## Cs2YSbTe4 [No. 10]
LDA results
remark: doubtful
average electron effective mass: 0.21 m₀